crystal & case & method & ⟨d⟩ of the stretching bonds [Å] \\
\hline
α-cristobalite SiO$_{2}$(101) surface with 4.9 single silanol groups per nm² & band of the symmetric Mo-Cl stretch of Cl bonded to Mo (one mode per cell) at the reacting site before the step O-MoCl4* + BEt3 → O-MoEtCl3* + BEt2Cl (earlier: MoCl5 binds at O-H and loses Cl as HCl), A$_{cell}$ = 1.6 nm² & GGA-PBEsol & 2.244 \\